* 2H-aluminum nitride, (Ge_Al–H_i) defect complex, charge +1, spin 1/2, about Cs symmetry, nucleus: N with 4 Al at 1.87 to 1.90 Å, 2.32 Å from the atom with the most spin: r2SCAN on HSE06 geometries (remark: this charge is never the stable one) CQ(¹⁴N) 0.07 MHz, Voronoi spin population of the atom 0.057 electrons
* wurtzite GaN (P63mc), B on Ga's site next to interstitial F, charge 0, spin 1/2, about Cs symmetry, nucleus: N with 4 Ga at 1.90 to 1.96 Å, 2.63 Å from the atom with the most spin, mean of 2 alike: r2SCAN on HSE06 geometries CQ(¹⁴N) -0.77 MHz, Voronoi spin population of the atom 0.031 electrons
* beta-Si3N4 (P63/m), Cd on Si's site, charge -1, spin 1/2, about Cs symmetry, nucleus: N with 3 Si at 1.72 to 1.74 Å, 2.73 Å from the atom with the most spin, mean of 2 alike: r2SCAN on HSE06 geometries CQ(¹⁴N) -2.21 MHz, Voronoi spin population of the atom 0.025 electrons